intermetallic LaCdGa in P6_3/mmc, hexagonal; r2SCAN, with independent particles; film's extinction coefficient k at 365 nm 2.07; film's refractive index n at 365 nm 2.55
Ti4Fe2As3 (titanium iron arsenide) in Amm2, orthorhombic; r2SCAN, with independent particles; film's extinction coefficient k at 365 nm 2.21; film's refractive index n at 365 nm 2.48
Tb3Ni13B2 (terbium nickel boride) in P6/mmm, hexagonal; r2SCAN+rVV10, with independent particles; film's extinction coefficient k at 365 nm 2.66; film's refractive index n at 365 nm 1.80
HfTaC2 in R-3m; r2SCAN, with independent particles; film's extinction coefficient k at 365 nm 1.77; film's refractive index n at 365 nm 3.18